{"compound": "TaRh2Ir", "space_group": "#139", "method": "r2SCAN", "net spin moment [Bohr magnetons per atom]": 0.0}
{"compound": "YAlBr6", "space_group": "#146", "method": "r2SCAN", "net spin moment [Bohr magnetons per atom]": 0.0}
{"compound": "YNb3S6", "space_group": "#155", "method": "r2SCAN", "net spin moment [Bohr magnetons per atom]": 0.0}
{"compound": "rhombohedral CsGeCl3", "space_group": "R3m", "method": "r2SCAN", "net spin moment [Bohr magnetons per atom]": 0.0}
{"compound": "Ag16O5", "space_group": "#111", "method": "r2SCAN", "net spin moment [Bohr magnetons per atom]": 0.0}
{"compound": "KSnAs", "space_group": "#186", "method": "r2SCAN", "net spin moment [Bohr magnetons per atom]": 0.0}
{"compound": "PdAuSb2", "space_group": "#164", "method": "r2SCAN", "net spin moment [Bohr magnetons per atom]": 0.0}
{"compound": "LaEu3Pd4", "space_group": "#229", "method": "r2SCAN", "net spin moment [Bohr magnetons per atom]": 2.6}
{"compound": "SrRh3B2", "space_group": "P6/mmm", "method": "r2SCAN", "net spin moment [Bohr magnetons per atom]": 0.0}
{"compound": "CoNi3P12", "space_group": "#148", "method": "r2SCAN", "net spin moment [Bohr magnetons per atom]": 0.0}
{"compound": "RbTlTeO3", "space_group": "#14", "method": "r2SCAN+rVV10", "net spin moment [Bohr magnetons per atom]": 0.0}
{"compound": "V2ReAl2Si4", "space_group": "#21", "method": "r2SCAN", "net spin moment [Bohr magnetons per atom]": 0.0}